Within RPBE ΔSCF on r2SCAN+rVV10 geometries, a surface Mo atom (bonded to H and 10 Mo; level with the adsorbate-free surface's top heavy atom; one of 4 alike) beside reacted C2H4 (split into C2H2 (on Mo) and 2 × H (on Mo)) on bare Mo(110) (coverage 0.89 per nm²) (remark: other products may be lower) is found to have a BE(Mo 3d5/2) relative to the Fermi edge with single-line experimental calibration of 227.70 eV and a Mo 3d5/2 BE shift from the substrate signal of -0.20 eV.
Within r2SCAN ΔSCF on r2SCAN+rVV10 geometries, a Mo atom (in Cl3MoO; bonded to O and 3 Cl, and to O of the surface) of the adsorbed product of the step O-H* + MoOCl4 → O-MoOCl3* + HCl on α-cristobalite SiO2(101) with 4.9 single silanols per nm² (coverage 0.61 per nm²) (remark: its lab check passed, but had no case like this; its calibration, in a metal, may not carry over; the product may have lower forms; less sure, as electrons probably drifted into a level that the hole pulls down; functionals disagree widely; less sure for a transition metal in a compound) is found to have a Mo 3d5/2 core ionization energy (relative to the vacuum level of the surface with no adsorbate, calibrated using one experimental peak) of 239.58 eV.
A Mo atom (bonded to 1 Si at 2.38 Å and 10 Mo at 2.58 to 3.12 Å; in the electrode's outer plane) in a stack of amorphous SiO₂ capacitor with Mo(110) electrodes and 1.8 excess O atoms per nm² was studied in LAK ΔSCF on r2SCAN geometries (remark: atoms' shifts narrowly missed their lab check; one small model of the interface; the stack has a lower, rebuilt form), where its Mo 3d5/2 XPS peak position in binding energy (E_F = 0, calibrated to one measured peak) equals 227.75 eV and its Mo 3d core-level shift relative to the mean binding energy inside the electrode equals -0.37 eV.
Within RPBE ΔSCF on r2SCAN+rVV10 geometries, a Mo atom (in Cl3MoO; bonded to O and 3 Cl, and to 2 Ir of the surface) of reacted MoOCl4 (split into Cl3MoO (on Ir) and Cl (on Ir)) on pristine iridium (111) substrate (coverage 0.98 per nm²) (remark: its lab check passed, but had no case like this; its calibration, in a metal, may not carry over; other products may be lower; less sure for a transition metal in a compound) is found to have a BE(Mo 3d5/2) relative to the Fermi edge with single-line experimental calibration of 229.19 eV.
Within HSE06 ΔSCF on r2SCAN+rVV10 geometries, a Mo atom (bonded to 6 C) of intact adsorbed Mo(CO)6 on clean Si(100)-p(2×2) surface with asymmetric dimers (coverage 0.85 per nm²) (remark: its lab check passed, but had no case like this; its calibration, in a metal, may not carry over; at best metastable, as a reacted form is lower; less sure for a transition metal in a compound) is found to have a Mo 3d5/2 core ionization energy (relative to the vacuum level of the surface with no adsorbate, calibrated using one experimental peak) of 233.55 eV.